Computed values

At the r²SCAN+SOC level, the (100) surface of MgGaNO (Pca21) (5.6 Å film) (remark: doubtful: it includes the strain energy of another functional's geometry) shows a surface formation energy of 1.59 J/m2. According to HSE06, the (010) face of ordered Hg0.6Zn0.4Se0.4Te0.6 (Cm) (8.7-Å-thick slab) has a calculated smallest direct gap of 1.701 eV. According to PBEsol, the (001) face of CrIrCo2 (Cmcm) (6.0-Å-thick slab) (remark: doubtful) has a magnetization M of 0.28 μ_B/atom. At the LDA level, the (110) surface of Ba5Sr4Mg (P4/mmm) (6.1 Å film) shows a D(E) averaged from about 0.2 eV below to about 0.2 eV above EF of 1.067 states/eV per atom. At the HSE06 level, the (010) face of Au3Sb2 (Pbam) (12.6-Å-thick slab) (remark: doubtful: it includes the strain energy of another functional's geometry) shows a surface formation energy of 0.40 J/m2. At the MACE-MPA-0 (machine-learned potential) level, As substituting for Te in AgInSeTe (R3m) (1 in 7) shows a substitutional energy of 0.66 eV. At the PBEsol level, the (101) face of VCr4Al (P4/mmm) (8.2-Å-thick slab) shows a surface formation energy of 3.11 J/m2. According to AM05, Hg substituting for In (Hg_In) (site 1 of 2) in In2PbBr6 (R3) (1 out of 8) has a total magnetization of the cell of 0.997 Bohr magnetons and a max. atomic spin moment ms of 0.105 Bohr magnetons. According to TPSS, Zr2TiGe2 (P4/mbm) has a D(E) averaged from about 0.4 eV below to about 0.4 eV above EF of 0.850 states/eV per atom. At the PBEsol level, Au substituting for Cu (Au_Cu) in La3Cu2Zn7 (C2/m) (1 out of 6) shows a D(E) averaged from about 0.4 eV below to about 0.4 eV above EF of 0.614 states/eV per atom. According to HSE06, a neutral La vacancy (site 3 of 3) in La8GeSe7 (I4/mmm) (32-atom cell, from the pure elements) (remark: doubtful: it includes the strain energy of another functional's geometry) has a formation enthalpy of 2.70 eV. According to PBEsol, ordered Mg0.2Cd0.6Zn0.2S0.6Se0.4 (Cm) has a ΔEf of -0.77 eV atom⁻¹.